Calculated properties

Compound  Symmetry  System  Theory  Remark  Result
3-layer stack of GaSe in AbbA BccB AbbA stacking  -  stacking sequence read from the bottom up, capital letters denote anions  HSE06 on r2SCAN+rVV10 geometries  not checked against measurements  valence band maximum relative to the vacuum above (at 0.12 of the way from Γ to M) -5.805 eV; share of the valence band maximum on layer 1 from the bottom 24 %; share of the valence band maximum on layer 2 from the bottom 51 %; share of the valence band maximum on layer 3 from the bottom 24 %; conduction band minimum relative to the vacuum above (at Γ) -3.566 eV; share of the conduction band minimum on layer 1 from the bottom 29 %
amorphous InGaZnO4 (a-InGaZnO4)  -  O atom (bonded to 2 Ga and 1 Zn; 3.83 Å from the defect) at an O vacancy holding one H (charge +1; as H on metal; the missing O was bonded to 1 Ga and 2 Zn; nearest metals Zn at 1.8 Å, Zn at 2.6 Å, Ga at 3.5 Å, Zn at 3.6 Å and Zn at 3.6 Å)  LAK on r2SCAN geometries  such values missed their lab check; a learned potential made the glass; includes a lasting rearrangement of the glass  quadrupole coupling C_Q of ¹⁷O 4.76 MHz
3C-SiC  F-43m  V on Si's site, charge +1, no free-carrier scattering, 1e20 defects/cm³  PBEsol (partly with r2SCAN force constants) + T-matrix and Boltzmann transport  the same calculation in r2SCAN missed its lab check on dopants that give free carriers; the defect's scattering is probably a little low; may not be converged in the phonon mesh; from a small supercell, whose images affect the defect strongly  lattice thermal conductivity at 300 K (with only the defect's force-constant change) 339 W/(m K)
α-cristobalite SiO2(101) at a single-silanol coverage of 4.9 groups/nm²  -  etch step (*O)3SiF + H2(g) → (*O)2SiHF + *OH (H2 breaking the Si-O back bond), 1.63 nm² slab model  transition-state theory on r2SCAN+rVV10  this method missed its lab check on barriers  log10 of the rate of crossing the barrier in s⁻¹ (from the gas at 1 Torr, per free site, 25 °C) -38.5; log10 of the rate of crossing the barrier in s⁻¹ (from the gas at 1 Torr, per free site, 250 °C) -20.3; log10 of the rate of crossing the barrier in s⁻¹ (from the gas at 1 Torr, per free site, 600 °C) -10.7
Al2Ca  Fd-3m  interstitial O  DFT (r2SCAN)  not checked against measurements  formation energy relative to that of O's most stable site (extreme Al-rich limit, where a native defect costs no energy) 0.00 eV; formation energy relative to that of O's most stable site (extreme Ca-rich limit, where a native defect costs no energy) 0.00 eV; formation energy relative to that of O's most stable site (chemical potentials midway between their two extremes) 0.00 eV
amorphous In-Ga-Zn oxide (In:Ga:Zn = 2:2:1)  -  12 O atoms (those within 4 Å of the defect) at interstitial H (charge -1; as H on metal; nearest metals Zn at 1.6 Å, In at 2.1 Å, Ga at 2.7 Å, In at 2.8 Å and In at 3.3 Å)  DFT (r2SCAN)  not checked against measurements; a learned potential made the glass; usually not the lowest form at this charge; includes a lasting rearrangement of the glass; without the cell's charged background, about 0.2 eV higher per unit of positive charge  mean initial-state O 1s binding-energy shift (relative to the same atoms without the defect) -0.09 eV
zinc-blende InAs  F-43m  Hf on In's site, charge +1, no free-carrier scattering, 1e20 defects/cm³  HSE06 (partly with r2SCAN force constants) + T-matrix and Boltzmann transport  the same calculation in r2SCAN missed its lab check on dopants that give free carriers; the defect's scattering is probably a little low  mean phonon-defect scattering rate (0.5 THz) 0.11 ns⁻¹; mean phonon-defect scattering rate (1 THz) 3.3 ns⁻¹; mean phonon-defect scattering rate (1.5 THz) 29 ns⁻¹; mean phonon-defect scattering rate (2 THz) 25 ns⁻¹
Ni/Si-terminated NiSi(111) with adsorbed CH3CNHCH3  -  -  optB88-vdW//rev-vdW-DF2  the same calculation in rev-vdW-DF2 missed its lab check  formation energy (against CH4(g), NH3(g) and H2(g)) 1.61 eV
amorphous Ta2O5 with 4.7 OH per nm²  -  inhibitor layer of butylphosphonic acid (bound by BuPO3H2 + OH* → PC4H10O3* + H2O), 1.27 nm² cell  HSE06-D3(BJ)//r2SCAN+rVV10  r2SCAN+rVV10 missed its lab check on layers' densities and losses; one patch of a glass that a learned potential made; sensitive to the site; the slab has a lower form  reaction energy per added molecule (from 0 to 0.8 per nm²) -1.72 eV; reaction energy per added molecule (from 0.8 to 1.6 per nm²) -1.48 eV; reaction energy per added molecule (from 1.6 to 2.4 per nm²) -1.43 eV; reaction energy per added molecule (from 2.4 to 3.1 per nm²) -1.03 eV; reaction energy per added molecule (from 3.1 to 3.9 per nm²) -1.45 eV; reaction energy per added molecule (from 3.9 to 4.7 per nm²) -0.86 eV
hydroxylated monoclinic HfO2(-111) slab carrying 2.3 bridging and 2.3 terminal OH groups per square nanometer  -  band of the bend of OH bonded to two Hf (the higher in wavenumber of 2 such; 2 modes per cell) at the reacting site before the step O-H* + MoO2Cl2 → O-MoO2Cl* + HCl, A_cell = 1.3 nm²  rev-vdW-DF2  such values missed their lab check in r2SCAN+rVV10  harmonic wavenumber (intensity-weighted mean) 1075 cm-1
bare TiN(100)  -  WF6 adsorbed on a full inhibitor layer of bis(dimethylamino)dimethylsilane (bound by SiMe2(NMe2)2 → SiC4H12N* + C2H6N*; 1.1 per nm²), 1.78 nm² cell, gas at 10 Pa  transition-state theory on rev-vdW-DF2//r2SCAN+rVV10  not checked against measurements; with estimated vibrations  log10 of the equilibrium fractional coverage by the intact molecule, ignoring reactions (400 °C) 0.0
wurtzite GaN  P63mc  interstitial F, charge +1, C1 symmetry, atom: the defect's F, with 1 N and 1 Ga as neighbours  DFT (r2SCAN)  -  bond angle N-F-Ga 145 degrees
isolated slab of 4 cation layers cleaved from bulk rutile TiO2 (P42/mnm) along the (110) plane  -  2 adsorbed H2O per face in a 2×1 cell (38 Å²)  PBEsol on r2SCAN+rVV10 geometries  not checked against measurements; these methods wrongly put other TiO2 phases below rutile  energy relative to the bulk rutile (P42/mnm) phase and free H2O at 0 K -87.8 meV per cation
La-substituted wurtzite Al0.67Sc0.33N (16.7% cation-site substitution)  -  zero stress, one Al24Sc16La8N48 SQS supercell, coherent switching path through the planar layered-hexagonal structure  DFT (r2SCAN)  not checked against measurements  switching barrier 157.2 meV per formula unit; energy of the reversed state relative to the start, with the dopants left in place 2.7 meV per formula unit; spontaneous polarization (half the charge switched along c) 96.1 μC/cm²
aluminum nitride (AlN)  P63mc, No. 186  90° Shockley partial on (0001), b = 1/3⟨1-100⟩, ξ ∥ ⟨11-20⟩, gliding on (0001), best core geometry from the search, dipole configuration under periodic boundary conditions, core spacing 14 Å  dielectric-dependent r2SCAN hybrid on r2SCAN geometries  not checked against measurements; a split core, whose energy depends on the cell  line energy (core, elastic and stacking fault parts, mean of the Al and N cores) 1.644 eV/Å
(110) surface of NiAl with 4.3 terrace Br per nm²  -  etch step *AlBr + *Br → AlBr2(g) (the Al is an adatom, and takes Br from the terrace), A = 0.92 nm² per surface cell  RPBE//r2SCAN+rVV10  not checked against measurements; the open-shell product is less sure  overall barrier (largest rise from any state to a later one, desorption included) 2.26 eV
IrAl  Pm-3m  free-standing 0.75 nm thick (100) film, 5 atomic layers, both faces Al-terminated  RPBE on rescaled r2SCAN geometries  this method missed its lab check on elements' work functions  work function 4.08 eV
amorphous Si3N4 surface with 4.3 NH2 nm⁻² and 4.3 NH nm⁻²  -  reaction [C2HN3]H* + RuO4 → [C2HN3]ORuO2(OH)* at a full inhibitor layer of 1,2,4-triazole (bound by triazole + NH2* → C2H2N3* + NH3; 3.4 per nm²), less one molecule per cell,, slab cell with a surface area of 1.16 nm²  optB88-vdW//r2SCAN+rVV10  not checked against measurements; its edge-sharing tetrahedra may be unusually reactive; one patch of a glass that a learned potential made; the slab has a lower form  transition-state energy (relative to the separated reactants) 0.50 eV; activation barrier (from the adsorbed state) 1.20 eV; reaction energy (from the separated reactants to the adsorbed products) -1.30 eV
oxygen vacancy in amorphous In–Zn–O (In:Zn = 5:1)  -  number of atoms: 174, sample index: 4, Fermi level: CBM, reference: ½O2  HISS  a learned potential made the glass; not checked against measurements  formation energy at the most stable site (charge +2) 2.16 eV; formation energy at the most stable site (charge 0) 2.33 eV
amorphous Al2O3 surface with an OH density of 7.2 nm⁻²  -  bis(cyclopentadienyl)cobalt adsorbed, slab cell with a surface area of 1.11 nm²  rev-vdW-DF2//r2SCAN+rVV10  not checked against measurements; one patch of a glass that a learned potential made; the slab has a lower form  molecular adsorption energy (negative if bound) -0.78 eV
ordered inverse spinel zinc orthostannate  P4122, No. 91  point defect Y_Zn, at the 4c position, 4 × O at ⟨d⟩ = 1.99 Å  r2SCAN with HSE06 band edges + a hydrogenic model with r2SCAN's band mass  the host's gap may be too narrow; this method missed its lab check  transition level above valence band (+1/0) 3.24 eV; transition level below conduction band (+1/0) 0.03 eV
Al substituting for W at the (112)[1-10] symmetric tilt grain boundary in C11b WSi2  -  one solute atom per 0.82 nm²  DFT (PBEsol)  not checked against measurements  segregation energy from a substitutional site in bulk WSi2 (negative if bound) (most stable site) -1.50 eV
amorphous gallium zinc oxide with an atomic Ga:Zn ratio of 5:1  -  60 Ga atoms, defect-free, melt-quenched sample 1  LAK on r2SCAN geometries  such values missed their lab check; a learned potential made the glass  mean size of the quadrupole coupling C_Q of ⁷¹Ga (over all) 16.0 MHz; mean size of the quadrupole coupling C_Q of ⁷¹Ga (over the 29 bonded to 4 O) 15.8 MHz; mean size of the quadrupole coupling C_Q of ⁷¹Ga (over the 31 bonded to 5 O) 16.1 MHz
Ga-substituted wurtzite Al0.67Sc0.33N (16.7% cation-site substitution)  -  (0001) film, in-plane biaxial strain 0%, a single quasi-random Al24Sc16Ga8N48 configuration, best (lowest) unconstrained path found for reversing P in 48 f.u.  HSE06 on r2SCAN+rVV10 geometries  not checked against measurements  switching barrier 69.1 meV per formula unit
neutral Rh atom interacting with a neutral La atom in vacuum  -  collision: head-on, energy: CM frame, electronic state: lowest found  scalar-relativistic CCSD(T)  not checked against measurements  distance of closest approach (at 100 eV) 1.187 Å; distance of closest approach (at 300 eV) 0.969 Å
I abstraction from SiI3N(C(CH3)(NCH3))(CH3)* by the Si-terminated IrSi(011) surface (lattice constants b < a < c) to give SiI2N(C(CH3)(NCH3))(CH3)* and I*  -  -  optB88-vdW//rev-vdW-DF2  the same calculation in rev-vdW-DF2 missed its lab check; a lower, chelated state may have been missed  activation barrier from the adsorbed reactant 0.06 eV
As DB with one Al, one Ga and one In back bond near the Al2O3/As-terminated In0.5Ga0.5As(001) interface  -  1.0 Å into the In0.5Ga0.5As from interface 2, the lower As-terminated (001) face of In0.5Ga0.5As against Al2O3, total charge 0, reaction: As-H + HF → As-F + H2  RPBE  one path at one site in one model; an end point may not be fully relaxed; more than one step, with one saddle converged; the path dips below its start; not checked against measurements  forward barrier 0.88 eV
neutral Ni atom interacting with a neutral Cu atom in vacuum  -  lowest state found, referenced to the free atoms  scalar-relativistic PBE0  not checked against measurements  interaction energy (2 Å apart) -1.547 eV
thermal atomic layer deposition of Al3Ti from TiI4, followed by AlCl3 and then H2, on the Al-terminated Al3Ti(110) surface  -  doses: 10 Pa for 2 s then 100 Pa for 10 s then 100 Pa for 10 s, with 5 s purges  a mean-field microkinetic model on rev-vdW-DF2 (worse than guessing on published processes)  this model missed its lab check; saturation is unsure, as dense layers rebuild the surface; etching; that may be false, as this functional puts deposition too far uphill; the amount may depend on the film's assumed reach  net Al growth per cycle (300 °C) -1.9 atoms/nm²; net Ti growth per cycle (300 °C) -0.62 atoms/nm²; net Al growth per cycle (400 °C) -11 atoms/nm²; net Ti growth per cycle (400 °C) -3.8 atoms/nm²
Cu atom inserted into amorphous Ta2O5  -  charge state q = +2, arithmetic mean over cells  HSE06 on r2SCAN geometries  not checked against measurements; a learned potential made the glass  barrier to migrate 10 Å from its lowest site 1.63 eV
zinc oxide (ZnO)  -  He_i diffusion, path: the lowest for long-range travel along one line, charge 0  DFT (r2SCAN)  not checked against measurements  migration barrier 0.93 eV; migration volume (positive if pressure raises the barrier) 1.8 Å³; slope of the migration barrier with tensile biaxial strain in the (001) plane -71 meV/%; slope of the migration barrier with tensile strain under uniaxial stress along [100] -19 meV/%
Co/Si-terminated CoSi(100) with adsorbed SiFI3  -  -  r2SCAN+rVV10//rev-vdW-DF2  the same calculation in rev-vdW-DF2 missed its lab check on binding energies; the slab's lower magnetic state isn't used  harmonic free energy of adsorption at 10 Pa (200 °C) -1.65 eV; harmonic free energy of adsorption at 10 Pa (300 °C) -1.38 eV; harmonic free energy of adsorption at 10 Pa (400 °C) -1.11 eV